Zr6NiTe2 in P-62m, -2.4% biaxial strain in the (10-10) plane, other dimensions held by SevenNet-l3i5 (machine-learned potential) => energy relative to the unstrained cell 17.18 meV/atom, mean in-plane stress, positive in tension -5.683 GPa
Au2GaSn2Sb in P-4m2 by MACE-MPA-0 (machine-learned potential) => formation energy -0.1 eV per atom
BaPb3Al2Bi2O12 in I4mm, on the lattice of BaPb3Al2Nb2O12 by r2SCAN => mean distance to the nearest neighbour 2.076 Å, mean distance from the Bi site to its 6 nearest neighbours 2.018 Å
Hf2W2N5 in C2/m, +1.5% biaxial strain in the (001) plane by LDA => density of states within about 0.2 eV of the Fermi level 0.217 states/eV per atom, energy relative to the unstrained cell 8.639 meV/atom, mean in-plane stress, positive in tension 8.454 GPa
LiOsSn2O6 in Fm-3m by PBEsol => volume 12 Å³ per atom
Sr2MgPb2O7 in P-42_1m by PBEsol => mean electron effective mass 0.37 electron masses
Fe in I4/mmm by PBE => density of states within about 0.4 eV of the Fermi level 1.259 states/eV per atom, largest spin moment on one atom 1.548 μB [experimental value: Fe (γ (fcc), Fm-3m): ordered moment 0.7 μB (for Fe, approximate, metastable γ-Fe at low temperature)]
TeSe in F-43m by SevenNet-0 (machine-learned potential) => volume 38 Å³ per atom
ordered SbTe0.5Se0.5 in P3m1 by PBE+D3(BJ) => elastic constant C44 39.98 GPa
PbMgSSe in R3m by PW91 => volume 28 Å³ per atom
Sn2SSe in P4/mmm, +1.6% uniaxial strain along [100] by r2SCAN (remark: without LO-TO splitting) => highest zone-center phonon frequency 95 cm⁻¹
tetragonal PdO in P42/mmc by revPBE (remark: doubtful: it includes the strain energy of another functional's geometry) => formation energy -0.3 eV per atom [experimental value: formation enthalpy -112.6 kJ/mol, or -0.5835 eV/atom (298 K)]